DFT results

HgCdZn₂Ti₉N₈ (space group P3m1, trigonal) | r2SCAN, for its lowest face | surface formation energy per unit area 0.41 J m-2 | workfunction ϕ 4.42 eV
ZrRe₂₄Ga₄ (space group I-43m, cubic) | r2SCAN, for its lowest face | surface formation energy per unit area 2.44 J m-2 | workfunction ϕ 4.73 eV
K₃NaIr₈Zn₄Ge₈ (space group P4mm, tetragonal) | r2SCAN, for its lowest face | surface formation energy per unit area 0.09 J m-2 | workfunction ϕ 2.00 eV
M-Nb₂O₅ (space group I4/mmm, tetragonal) | r2SCAN, for its lowest face | surface formation energy per unit area 0.51 J m-2 | surface IP 6.35 eV
Ru3Pt (space group R-3m) | r2SCAN, for its lowest face | surface formation energy per unit area 1.23 J m-2 | workfunction ϕ 5.33 eV
BaCuGeO (space group P4/nmm, tetragonal) | r2SCAN+rVV10, for its lowest face | surface formation energy per unit area 0.65 J m-2 | workfunction ϕ 1.23 eV
Sc8B8N3Cl (space group P3m1) | r2SCAN, for its lowest face | surface formation energy per unit area 0.34 J m-2 | workfunction ϕ 4.09 eV
TiV₄W₈Hg₂ (space group P2₁/m, monoclinic) | r2SCAN, for its lowest face | surface formation energy per unit area 0.36 J m-2 | workfunction ϕ 4.25 eV
LaY₂Ni₂CuSi₅Se (space group Pmmn, orthorhombic) | r2SCAN, for its lowest face | surface formation energy per unit area 0.18 J m-2 | workfunction ϕ 4.42 eV
Sc₅GeTa₁₈S₃₆ (space group P312, trigonal) | r2SCAN+rVV10, for its lowest face | surface formation energy per unit area 0.28 J m-2 | workfunction ϕ 4.69 eV
SbP₈ (space group C2/m, monoclinic) | r2SCAN+rVV10, for its lowest face | surface formation energy per unit area 0.22 J m-2 | workfunction ϕ 4.43 eV
NaTlCaLu4O8 (space group P2/c) | r2SCAN, for its lowest face | surface formation energy per unit area 0.11 J m-2 | surface IP 5.56 eV
Ba₂Nb₇H₂O₈ (space group I4/mmm, tetragonal) | r2SCAN, for its lowest face | surface formation energy per unit area 0.14 J m-2 | workfunction ϕ 2.55 eV
ScWMo2 (space group P4/nmm) | r2SCAN, for its lowest face | surface formation energy per unit area 0.82 J m-2 | workfunction ϕ 2.88 eV
MnGeO₄ (space group P4/m, tetragonal) | r2SCAN, for its lowest face | surface formation energy per unit area 0.55 J m-2 | surface IP 8.45 eV
SrCa₃Ni₁₃ (space group R3m, rhombohedral) | r2SCAN, for its lowest face | surface formation energy per unit area 0.27 J m-2 | workfunction ϕ 2.07 eV
CsTi3SnBi3 (space group R-3m) | r2SCAN+rVV10, for its lowest face | surface formation energy per unit area 0.16 J m-2 | workfunction ϕ 1.42 eV
SrTh₅Sb₃ (space group I4/mmm, tetragonal) | r2SCAN+rVV10, for its lowest face | surface formation energy per unit area 0.52 J m-2 | workfunction ϕ 1.93 eV
double perovskite Ba₂ZnWO₆ | r2SCAN, for its lowest face | surface formation energy per unit area 0.96 J m-2 | surface IP 5.79 eV
KTi₆Nb₃Pb₃Sn₂ (space group C2/m, monoclinic) | r2SCAN+rVV10, for its lowest face | surface formation energy per unit area 0.22 J m-2 | workfunction ϕ 2.43 eV
Cs₂Mg₁₉Te₂₀ (space group P-4m2, tetragonal) | r2SCAN+rVV10, for its lowest face | surface formation energy per unit area 0.17 J m-2 | surface IP 1.60 eV